[r2SCAN on HSE06 geometries] wurtzite GaN (P63mc, hexagonal), Al–Cd defect pair (Al(Ga)–Cd(Ga)), charge 0, spin 1/2, about Cs symmetry, nucleus: Ga with 4 N at 1.94 to 1.95 Å, 3.52 Å from the atom with the most spin: quadrupole coupling eQVzz/h of ⁶⁹Ga = -1.21 MHz, net spin on the atom (in its Voronoi cell) = -0.002 electrons